First-principles data

TiMnPtAl (F-43m) was studied in MACE-MPA-0 (machine-learned potential), where its volume equals 14.0 Å³ per atom.

HfAgZn (I4mm) was studied in PET-OMAD-S (machine-learned potential), where its volume equals 17.0 Å³ per atom.

Within MACE-MPA-0 (machine-learned potential), Cu2Ni5 (C2/m) is found to have a volume of 11.2 Å³ per atom.

Within r2SCAN, Cr4AgZnSe8 (F-43m) is found to have a volume of 21.3 Å³ per atom.